DFT results

Calculations on the band of the O-H stretch of weakly hydrogen-bonded OH bonded to two Zr (one mode per cell) at the reacting site after the step O-H* + HfCl4 → O-HfCl3* + HCl on ZrO2(-111) (monoclinic, hydroxylated, 4.5 bridging OH/nm²) (1.3 nm² surface cell) with rev-vdW-DF2 (remark: not checked against measurements; the product may have lower forms) yield an IR band intensity per simulation cell (electric field along the surface normal) of 46 km/mol. With PBEsol on rescaled r2SCAN geometries, we obtain for an extra H atom in amorphous Ti35Al15N50 (in one cell, at the highest saddle of the easiest endless path, with nearby atoms N 1.28, Ti 1.88, Ti 1.92, Ti 2.02 Å away, without zero-point energy) (remark: not checked against measurements; for H in metallic glasses such barriers are mostly above the measured ones; a learned potential made the glass) an overall activation barrier per atom for permeation from H2 in the gas phase of 1.20 eV and an activation energy for diffusion Qd of 1.84 eV. With r2SCAN on r2SCAN+rVV10 geometries, we obtain for a Si atom (bonded to 2 H and 2 I) of intact adsorbed SiH2I2 on p(2×1)-O/Mo(110) (0.5 ML, threefold hollow) (adsorbed at a surface density of 0.89 × 10¹⁴ per cm²) (remark: at best metastable, as a reacted form is lower) a ground-state partial charge on Si from Bader analysis of 2.30 e, a final-state Bader charge of Si, including the core-hole charge of 0.91 e and an extra electrons in the adsorbate's Bader volumes with the core hole relative to the ground state (overestimate of charge transfer) of 0.87. Calculations on the surface step cyclo[CH(SiCl2)CHCHCHCH]* → (Cp)* + SiCl2* on the Ru/Si-terminated CsCl-type RuSi(110) surface with harmonic transition-state theory on RPBE//rev-vdW-DF2 yield a log10 of the rate constant of the forward reaction in s⁻¹ at 200 °C of 4.1, a log10 of the rate constant of the forward reaction in s⁻¹ at 300 °C of 5.7, a log10 of the rate constant of the forward reaction in s⁻¹ at 400 °C of 6.8 and a log10 of the site-normalized backward rate constant in s⁻¹ at unit coverages, 300 °C of 6.1. With RPBE, we obtain for cobalt incorporated on the silicon sublattice in TiSi (Pnma, orthorhombic) (remark: it's magnetic in only some functionals) a Co defect site moment along the supercell's total magnetic moment of 0.00 μB. With r2SCAN+rVV10, we obtain for the reaction MeSO3H → CH3SO3* + H* (MeSO3H = methanesulfonic acid) on a-Si3N4 with 4.3 NH2/nm² and 4.3 NH/nm² (surface cell area 1.16 nm²) (remark: not checked against measurements; its edge-sharing tetrahedra may be unusually reactive; one patch of a glass that a learned potential made; the slab has a lower form) a final-state energy with products adsorbed, relative to reactants at infinite separation of -1.86 eV. Calculations on Hf on C's site in 3C-SiC (F-43m) (neutral, Hf relaxed off the site, like an interstitial beside a vacancy) with PBEsol (remark: from a small supercell, whose images affect the defect strongly) yield an on-site IFC of Hf (softest axis) of 12.6 eV/Å², an on-site force constant of Hf along the intermediate principal axis of 33.1 eV/Å² and a maximum principal value of the onsite force-constant tensor Φii of the hafnium atom of 33.1 eV/Å². Calculations on the reaction SiCl3OCH(CH2N(CH3)2)(CH3)* → SiCl2OCH(CH2N(CH3)2)(CH3)* + Cl* on Ni-terminated δ-Ni2Si(100) (axes b < a < c) with optB88-vdW//rev-vdW-DF2 (remark: the same calculation in rev-vdW-DF2 missed its lab check; it probably has a faster way to split; DFT didn't follow the whole path) yield a transition-state energy relative to the adsorbed reactant of 0.35 eV and an ETS relative to the gas-phase reactant of -1.53 eV. With HSE06, we obtain for interstitial H near the interface of SiO2 on Si0.75Ge0.25(001) strained to Si (2.0 Å into the amorphous SiO2 from interface 2, bonded to 1 O at charge +1, bonded to 1 H at charge -1, Fermi level at the VBM of Si0.75Ge0.25, against H2 molecules) (remark: one site in one model; not checked against measurements) an E_form(q = +1) of 0.76 eV. Calculations on a Zn atom (bonded to 4 O; 2.45 Å from the defect) at interstitial H (charge -1; as a hydroxyl; nearest metals Zn at 2.5 Å, In at 2.5 Å, In at 2.5 Å, In at 2.7 Å and Zn at 2.9 Å) in amorphous indium gallium zinc oxide with an atomic ratio of In:Ga:Zn = 4:2:3 with HSE06 on r2SCAN geometries (remark: such values missed their lab check; a learned potential made the glass; it may ionize in a larger cell; metals trap two of the electrons, and in HSE06 such forms are almost never as stable as charge +1) yield a ⁶⁷Zn C_Q of 28.0 MHz. Calculations on gaseous Ga(CH2SiMe3)Cl2 (name: dichloro(trimethylsilylmethyl)gallium) with binary-encounter-Bethe (BEB) theory on Hartree-Fock orbitals with an ωB97M-V threshold (remark: not checked against measurements) yield a total electron-impact ionization cross section at 12 eV of 0.234 Å², a total electron-impact ionization cross section at 15 eV of 2.27 Å², a total electron-impact ionization cross section at 20 eV of 7.67 Å², a total electron-impact ionization cross section at 30 eV of 15.2 Å², a total electron-impact ionization cross section at 50 eV of 21.3 Å² and a total electron-impact ionization cross section at 70 eV of 22.6 Å². With transition-state theory on ωB97M-V//r2SCAN+rVV10, we obtain for the reaction O-H* + Hf(NMe2)4 → O-Hf(NMe2)3* + HNMe2 (Hf(NMe2)4 = tetrakis(dimethylamido)hafnium) at a full inhibitor layer of ethanethiol (bound by EtSH + OH* → C2H5S* + H2O; 3.3 per nm²), less one molecule per cell, on non-crystalline HfO2 with 6.7 surface OH groups per square nanometer (supercell area 1.19 nm², p_gas = 10 Pa) (remark: not checked against measurements; an unconfirmed saddle; one patch of a glass that a learned potential made; with estimated vibrations) a log10 of the first-order rate constant for reaction of the adsorbed species, in s⁻¹, at 250 °C of 10.5, a log10(k_−1/s⁻¹) for the reverse step at 250 °C of 10.2 and a log10 of the probability of reaction per gas-surface collision at 250 °C of 0.0.